Calculated properties

DFT-r2SCAN run on amorphous InGaZnO4, In atom (bonded to 6 O; 3.90 Å from the defect) at an O vacancy (charge 0; the missing O was bonded to 2 In and 1 Zn; nearest metals In at 1.7 Å, In at 2.0 Å, Zn at 2.6 Å, Ga at 3.4 Å and Ga at 3.7 Å) (remark: such values missed their lab check, which had only other elements; a learned potential made the glass) finished: quadrupole coupling C_Q of ¹¹⁵In = 176 MHz, field-gradient asymmetry η = 0.83